Calculated properties

## monoclinic ordered Cd0.8Hg0.2S0.8Te0.2 in Cm, (010) face, film thickness 8.4 Å
HSE06 results
surface energy σ: 0.30 J m⁻²

## trigonal Ti3TaNb2Ru6 in P-3m1, (10-10) face, film thickness 3.8 Å
HSE06 results
remark: doubtful: it includes the strain energy of another functional's geometry
surface energy σ: 2.76 J m⁻²

## Ta2NbSiC4 in P3m1, (11-20) surface, 6.6 Å film
PET-MAD-S 1.6 (machine-learned potential) results
surface energy σ: 2.20 J m⁻²

## rhombohedral ruthenium in R-3m, (0001) face, film thickness 17.1 Å
EAM (force field) results
surface energy σ: 2.90 J m⁻²

## tetragonal Sr3Au2Sn in P4/mmm, (110) face, film thickness 10.7 Å
HSE06 results
remark: doubtful: it includes the strain energy of another functional's geometry
surface energy σ: 0.51 J m⁻²

## orthorhombic Ba2Se3 in Cmc2_1, (010) face, film thickness 17.6 Å
HSE12 results
remark: doubtful: it includes the strain energy of another functional's geometry
surface energy σ: 0.29 J m⁻²

## Cs2PaF7 in C2/c, (001) surface, 13.9 Å film
HSE06 results
remark: doubtful: this method may have relaxed the cell to another structure than the given one
surface energy σ: 0.11 J m⁻²

## ZnInPS in R3m, (11-20) surface, 4.0 Å film
LDA results
remark: doubtful: it includes the strain energy of another functional's geometry
surface energy σ: 0.53 J m⁻²